{"formula": "a free-standing (011) film of 5 cation layers cut from polar orthorhombic (Pmn21) HfO2", "case": "indexed on a 3.4 × 5.1 × 3.8 Å cell, with 4 H2O taken up on each face per 43 Å² cell, faces named by its polarization as cut", "xc": "r2SCAN+rVV10", "remark": "not checked against measurements; the film left that phase as it relaxed, and what it became depends on the search", "⟨q_Bader⟩ of cations in cation layer 1 (numbered from the surface that P points to) [e]": 2.66, "⟨q_Bader⟩ of cations in cation layer 2 (numbered from the surface that P points to) [e]": 2.66, "⟨q_Bader⟩ of cations in cation layer 3 (numbered from the surface that P points to) [e]": 2.66, "⟨q_Bader⟩ of cations in cation layer 4 (numbered from the surface that P points to) [e]": 2.66, "⟨q_Bader⟩ of cations in cation layer 5 (numbered from the surface that P points to) [e]": 2.66}
{"formula": "an extra Cu atom in amorphous GeO2", "case": "charge 0, mean over cells", "xc": "r2SCAN+rVV10 on r2SCAN geometries", "remark": "not checked against measurements; a learned potential made the glass", "barrier to diffuse 10 Å from its lowest-energy site [eV]": 1.70}
{"formula": "a 3-atom Ni cluster on bare MgO(100)", "case": "unreacted with the surface", "xc": "rev-vdW-DF2", "remark": "the same calculation in r2SCAN+rVV10 missed its lab check", "energy of the heaped or upright form less the flat-lying form [eV]": -0.78}
{"formula": "the gas-phase dissociative ionization e⁻ + SnFBr → SnF⁺ + Br + 2 e⁻", "xc": "B2GP-PLYP-D3(BJ)//ωB97X-D3(BJ)", "remark": "not checked against measurements", "0 K thermochemical threshold energy [eV]": 10.70}
{"formula": "the reaction RuCl2(CO)3* + O* → RuCl2(CO)2* + CO2* on Ru(0001)", "xc": "harmonic transition-state theory on optB88-vdW//rev-vdW-DF2", "remark": "the same calculation in rev-vdW-DF2 missed its lab check on barriers; the saddle is only one stage's, and another may be higher; DFT didn't follow the whole path; further bonds break past the saddle", "log10 of the forward rate constant in s⁻¹ at 200 °C, per site at unit coverages": -6.1, "log10 of the forward rate constant in s⁻¹ at 300 °C, per site at unit coverages": -2.9, "log10 of the forward rate constant in s⁻¹ at 400 °C, per site at unit coverages": -0.7, "base-10 logarithm of the per-site reverse rate constant in s⁻¹ at 300 °C and unit coverages": 5.4}
{"formula": "complexation reaction [TaF₂(OH)₃(H₂O)] + HF ⇌ [TaF₃(OH)₂(H₂O)] + H₂O in aqueous medium", "xc": "ωB97M-V/SMD//B3LYP-D4 with no outer waters", "remark": "not checked against measurements, and ωB97M-V/SMD's mean absolute error on binding constants is 8.1 log units", "log K at 25 °C": 6.0, "standard Gibbs free energy of reaction at 25 °C [kJ mol⁻¹]": -34.4}
{"formula": "SiH2I2 adsorbed on Ni/Si-terminated NiSi(111) precovered with 2.6 Si per nm²", "case": "1.16 nm² cell", "xc": "optB88-vdW//rev-vdW-DF2", "remark": "the same calculation in rev-vdW-DF2 missed its lab check on clean surfaces", "Ead (negative = bound) [eV]": -0.72}
{"formula": "H_i in amorphous Ga₂O₃", "case": "mean over samples", "xc": "HSE06 + transition-state theory with r2SCAN prefactors", "remark": "a learned potential made the glass; the activation energy is too high, to judge by measurements", "log₁₀(D / cm² s⁻¹) in charge state +1 at 100 °C": -19.1, "log₁₀(D / cm² s⁻¹) in charge state +1 at 200 °C": -15.4, "log₁₀(D / cm² s⁻¹) in charge state +1 at 300 °C": -13.0, "log₁₀(D / cm² s⁻¹) in charge state +1 at 400 °C": -11.3}
{"formula": "polar orthorhombic (Pca21) HfO2 with Ti on 9.38% of the cation sites", "case": "stress-free, one quasi-random Hf29Ti3O64 cell, uniform polarization reversal with the polar and spacer layers swapping roles", "xc": "DFT-LDA", "remark": "the same calculation in r2SCAN+rVV10 missed its lab check; real films switch at far lower fields", "forward-switching intrinsic Ec, from the steepest gradient of the energy–polarization path [MV/cm]": 16.4, "backward-switching intrinsic Ec, from the steepest gradient of the energy–polarization path [MV/cm]": 16.5}
{"formula": "gaseous GaBr3", "xc": "ωB97M-V//r2SCAN+rVV10", "remark": "only r2SCAN+rVV10 has a lab check's verdict", "dimerisation energy per dimer, negative if bound [eV]": -0.89}
{"formula": "low-density amorphous InGaZnO₄ (4.75 g/cm³)", "case": "O atom (bonded to 1 In and 2 Ga; 3.52 Å from the defect) at an O vacancy holding one H (charge +1; as H on metal; the missing O was bonded to 2 In and 1 Ga; nearest metals Ga at 1.9 Å, In at 2.4 Å, In at 2.9 Å, Zn at 3.3 Å and Zn at 4.0 Å)", "xc": "LAK on r2SCAN geometries", "remark": "such values missed their lab check; a learned potential made the glass", "C_Q(¹⁷O) [MHz]": 4.74}
{"formula": "amorphous Al₂O₃ film surface with an areal OH density of 7.2/nm²", "case": "reaction O-H* + Hf(NMe2)4 → O-Hf(NMe2)3* + HNMe2 (Hf(NMe2)4 = tetrakis(dimethylamido)hafnium) at a full inhibitor layer of (dimethylamino)trimethylsilane (bound by SiMe3(NMe2) + H* → SiC3H9* + C2H7N; 2.7 per nm²), 1.11 nm² cell", "xc": "r2SCAN+rVV10", "remark": "one patch of a glass that a learned potential made; the slab has a lower form", "reacting H-N distance at the transition state [angstrom]": 1.32, "reacting Hf-O distance at the transition state [angstrom]": 2.40, "reacting O-H distance at the transition state [angstrom]": 1.18, "reacting Hf-N distance at the transition state [angstrom]": 2.26}
{"formula": "the gas-phase dissociative ionization e⁻ + B(vinyl)Cl2 → BCl2 + C2H3⁺ + 2 e⁻", "xc": "r2SCAN-D4//ωB97X-D3(BJ)", "remark": "not checked against measurements", "0 K thermochemical threshold energy [eV]": 13.37}
{"formula": "MoO₂Br₂ adsorbed on the Si-terminated (112) surface of tetragonal MoSi₂", "xc": "optB88-vdW//rev-vdW-DF2", "remark": "the same calculation in rev-vdW-DF2 missed its lab check; some starts fell apart, so it may be short-lived", "Ead (negative = bound) [eV]": -3.10, "formation energy relative to Mo(s), HBr(g), H₂O(g) and H₂(g) [eV]": -4.07}
{"formula": "4H-SiC", "case": "Ti interstitial (Tiᵢ)", "xc": "r2SCAN with HSE06 band edges", "remark": "a lower state may be missing; less sure for a partly filled d or f shell; the host's gap may be too narrow", "(2+/+) thermodynamic transition level above the valence band edge [eV]": 1.96, "(2+/+) thermodynamic transition level below the conduction band edge [eV]": 1.18, "(+/0) thermodynamic transition level above the valence band edge [eV]": 2.82, "(+/0) thermodynamic transition level below the conduction band edge [eV]": 0.32}
{"formula": "amorphous hydrogenated silicon carbonitride (a-SiCN:H) containing 39 at.% hydrogen (Si₃₆N₂₂C₂₈H₅₄ model)", "case": "reaction Si-C + H2 → Si-H + H-C of one molecule with one Si-C bond, at one 1.92 Å bond picked for a low transition state, with the attacked Si bonded to 2 N and 2 C, and the leaving C to 1 H and 3 Si at angles of 93°, 102° and 146° to the bond", "xc": "r2SCAN on r2SCAN+rVV10 geometries", "remark": "barely checked against measurements; the glass is a bond-switching model; other bonds change too; probably about 0.2 eV too low, to judge by coupled cluster on molecules", "reaction barrier measured from the free molecule and the empty glass [eV]": 1.84, "ETS − E(lowest state of the molecule beside the bond) [eV]": 1.87}
{"formula": "CNH₂(a) → NH₂(a) + C(a), NbSi₂(101̄2), Si termination", "xc": "rev-vdW-DF2", "r(C···N) of the scissile bond in the transition structure [angstrom]": 2.15, "ν‡ (magnitude of the imaginary frequency, fixed slab) [cm-1]": 367, "Q_ads^TS (Bader, net) [e]": -2.23, "ZPE correction to Ea,fwd [eV]": -0.08}
{"formula": "an O vacancy with added 2 F near the interface of amorphous Al2O3 on amorphous In3GaZn2O8", "case": "0.4 Å into the amorphous In3GaZn2O8 from interface 1", "xc": "HSE", "remark": "one site in one model; a lower structure may be missing; not checked against measurements", "dissociation energy into 2 separate interstitial F atoms 5.9 Å into amorphous In₃GaZn₂O₈ (positive if bound), Fermi level at the valence band maximum of amorphous In₃GaZn₂O₈ [eV]": 0.93, "binding energy, positive = bound, referenced to 2 separate F interstitial atoms 5.9 Å into the amorphous In₃GaZn₂O₈, at EF = E_mid(a-In₃GaZn₂O₈) [eV]": 0.93, "E_bind (>0 if bound) with respect to 2 separate F_i at 5.9 Å inside a-In₃GaZn₂O₈, EF at the a-In₃GaZn₂O₈ conduction-band minimum [eV]": 0.93}
{"formula": "surface reaction Ta(CH₃)₃Cl₂(ads) + SiI₃(ads) → Ta(CH₃)₃Cl(ads) + SiClI₃(ads) on Si-terminated TaSi₂(101̄2)", "xc": "rev-vdW-DF2", "r(Ta···Cl) of the scissile bond in the transition structure [angstrom]": 3.34, "length of the forming Cl-Si bond in the transition state [angstrom]": 2.23, "ν‡ (magnitude of the imaginary frequency, fixed slab) [cm-1]": 100, "Q_ads^TS (Bader, net) [e]": -0.93, "ZPE correction to Ea,fwd [eV]": -0.02}
{"formula": "one additional Ru atom in an sp²-bonded amorphous BN network", "case": "charge 0, mean over cells' lowest sites", "xc": "PBEsol on r2SCAN geometries", "remark": "not checked against measurements; the glass is a bond-switching model; the glass settled further in some cells; this method may prefer other sites", "E_sol vs. bulk Ru [eV]": 2.47, "solution energy relative to a free Ru atom [eV]": -5.30}
{"formula": "aqueous cleavage of the Si-O bond of Si(OPO(OH)2)(OSiH3)2-OSiH3 (a cluster model of SiO2) by acid hydrolysis with H3O⁺", "case": "3 further explicit waters, etchant at 1 mol/L, associative path", "xc": "ωB97M-V/SMD//B3LYP-D4", "remark": "this method missed its lab check; probably too high, as the hydronium must stay beside the bond", "ΔG of the reactant complex vs. separated reactants (25 °C) [kJ mol⁻¹]": 7.0, "ΔG‡(TS1) vs. separated reactants (Si–O formation, 25 °C) [kJ mol⁻¹]": 61.5, "Gibbs free energy of the first intermediate (adduct) relative to the separated reactants at 25 °C [kJ mol⁻¹]": 53.1, "G(TS2) − G(separated reactants) for H transfer at 25 °C [kJ mol⁻¹]": 67.6, "ΔG of the second intermediate vs. separated reactants (adduct, 25 °C) [kJ mol⁻¹]": 67.1, "Gibbs free energy change from the isolated reactants to the third transition state (coupled Si-O cleavage and H transfer) at 25 °C [kJ mol⁻¹]": 67.7}
{"formula": "amorphous La2Si2O7", "case": "reaction Si-O + H2O → Si-OH + H-O of one molecule with one Si-O bond, at one 1.6 Å bond picked as typical, with the attacked Si bonded to 4 O, and the leaving O to 1 Si and 2 La at angles of 124° and 134° to the bond", "xc": "transition-state theory on r2SCAN+rVV10", "remark": "not checked against measurements; a learned potential made the glass; other bonds change too; the search is unsure in glasses with a metal; the highest of 3 saddles; includes the molecule's move from another atom, where it may react more easily; rough, as the saddle's unstable mode wasn't resolved; a higher saddle may lie on the way; no tunnelling or back reaction", "lg k at 400 °C (rate constant k in s⁻¹, reactant molecule already beside the bond)": 0.5, "lg k at 900 °C (rate constant k in s⁻¹, reactant molecule already beside the bond)": 5.9}
{"formula": "non-crystalline In–Ga–Zn oxide with [In]:[Ga]:[Zn] = 2:1:1", "case": "O atom (bonded to 3 In; 2.84 Å from the defect) at interstitial H (charge -1; as H on metal; nearest metals Ga at 1.5 Å, In at 2.3 Å, In at 2.9 Å, In at 3.1 Å and In at 3.3 Å)", "xc": "HSE06 on r2SCAN geometries", "remark": "such values missed their lab check; a learned potential made the glass; usually not the lowest form at this charge; includes a lasting rearrangement of the glass", "C_Q(¹⁷O) [MHz]": 5.87}
{"formula": "monoclinic ZrO₂", "sg": "P2₁/c, no. 14", "case": "La substituting for Zr (La_Zr), charge +1, spin 1, about C1 symmetry, nucleus: Zr with 7 O at 2.01 to 2.35 Å, 2.13 Å from the atom with the most spin", "xc": "r2SCAN on HSE06 geometries", "remark": "a lower, rearranged state exists", "CQ(⁹¹Zr) [MHz]": -42.7, "spin density integrated over the atom's Voronoi cell [electrons]": -0.013}
{"formula": "bare Cu(111) facet", "case": "reaction MoOCl4 → MoOCl3* + Cl* (dissociative adsorption), 0.88 nm² cell", "xc": "RPBE//r2SCAN+rVV10", "remark": "not checked against measurements", "energy of reaction, from isolated reactants to product [eV]": -0.46, "ΔE_rxn from the separated reactants to the product, at the most favourable site found [eV]": -0.50}
{"formula": "a parallel bilayer of MoSe2 in AbA BcB stacking", "case": "at +4% biaxial strain, sites lettered from the bottom, anions in capitals", "xc": "optB86b-vdW", "remark": "not checked against measurements", "vacuum-aligned VBM (upper-side vacuum) [eV]": -5.139, "conduction-band minimum (CBM) measured from the upper-surface vacuum level [eV]": -4.575}
{"formula": "non-crystalline In–Ga–Zn oxide with [In]:[Ga]:[Zn] = 1:1:4", "case": "O atom (bonded to 1 In, 1 Ga and 2 Zn at 1.94 to 2.11 Å), defect-free, quenched sample 1", "xc": "LAK on r2SCAN geometries", "remark": "such values missed their lab check; a learned potential made the glass", "C_Q(¹⁷O) [MHz]": 2.53}
{"formula": "gaseous RuI2(CO)3⁻", "case": "doublet, anion of: tricarbonyldiiodoruthenium", "xc": "ωB97X-D3(BJ)", "largest angle subtended at Ru by C and I [°]": 165, "∠I–Ru–I [°]": 92}
{"formula": "NbClF₄···AlCl₂F product complex formed by gas-phase ligand exchange between NbF₅ and AlCl₃", "case": "singlet", "xc": "PW6B95-D3(BJ)//ωB97X-D3(BJ)", "remark": "not checked against measurements", "relative enthalpy ΔH at 298 K (isolated reactants taken as zero) [kJ mol⁻¹]": -138.0}
{"formula": "CoH⁻ formation by electron attachment to gas-phase Co(O)H with loss of a neutral oxygen atom", "xc": "CCSD(T)//ωB97X-D3(BJ)", "remark": "not checked against measurements; some of this molecule's thresholds have a large triples correction; a ground state's spin is unsure", "0 K thermochemical threshold energy [eV]": 3.64}
{"formula": "a shorted capacitor of tetragonal (P4mm) PbTiO3 (001) between SrO-ended SrRuO3(001) electrodes", "case": "17 cation planes thick, ending in TiO2, cubic perovskite SrRuO3 strained to fit the film, abrupt single-domain model, with Sn in place of all the outermost cations at its top interface, polarized away from the top interface", "xc": "LDA on r2SCAN+rVV10 geometries", "remark": "not checked against measurements; sensitive to spin; carriers spilled into the film in r2SCAN+rVV10, so barriers and fields reflect a pinned band edge, not the interface; sensitive to spin in the reference capacitor; carriers spilled into the film in r2SCAN+rVV10, so barriers and fields reflect a pinned band edge, not the interface in the reference capacitor", "electron barrier shift ΔΦe at the upper interface (nonstoichiometric minus stoichiometric) [eV]": -0.16}
{"formula": "ScAl", "sg": "Pm3̄m, no. 221", "case": "O diffusing interstitially, under 1 bar of O2, as if the solution stayed dilute and no compound formed", "xc": "r2SCAN+rVV10 + harmonic transition-state theory on rescaled r2SCAN geometries and vibrations", "remark": "not checked against measurements; beyond the dilute limit, so only a formal value", "log₁₀[Φ/(atoms m⁻¹ s⁻¹)] at 100 °C": 54.2, "log₁₀[Φ/(atoms m⁻¹ s⁻¹)] at 400 °C": 38.1, "log₁₀[Φ/(atoms m⁻¹ s⁻¹)] at 800 °C": 30.7}